Computed values

Compound & Symmetry & System & Functional & Result \\
\hline
SrPdAl6 & P4/mmm & - & r2SCAN & shear modulus G 46 GPa; modulus of elasticity in tension 116 GPa \\
KC4O3N2H4Br & P2_1/c & - & r2SCAN & Wulff shape elongation 1.261; equilibrium morphology flatness 1.67; relative area of the most exposed facet family in the Wulff construction 26 %; Wulff-averaged surface energy 0.14 J/m²; formation energy E_f of 5 nm NPs -0.749 eV/atom; particle sphericity from the Wulff construction 0.85 \\
(010)-oriented Ho2Al3 surface & Fdd2 & - & r2SCAN & work function φ 3.40 eV \\
Sr2(O2)F2 & C2/m & - & the study of doping limits (r2SCAN, against HSE06's band edges) & n-type dopability limit below the conduction-band minimum (CBM) 3.34 eV; p-type doping limit above the VBM 0.17 eV \\
Lu2(HPO3)3 & Pnma & - & r2SCAN & calculated E_gap 6.18 eV \\
Ag2NiF4 & Pbam & - & HSE06 & calculated E_gap 2.69 eV \\
RbMoO2(AsO4) & Fddd & - & HSE06 & calculated E_gap 4.28 eV \\
Ta7Ru6B8 & P6/m & - & r2SCAN & calculated E_gap 0.00 eV \\
LaThCo4 & F-43m & - & PBEsol & bulk modulus B 149 GPa \\
(20-1)-oriented Hf4NiGe4 surface & C2/m & without spin polarization & r2SCAN & work function φ 4.43 eV \\
Mn10Sn3Ge3 & P-62m & - & r2SCAN & volume 16.0 Å³/atom \\
(11-23)-oriented Au6Zn8Sn surface & R-3 & - & r2SCAN & work function φ 4.37 eV \\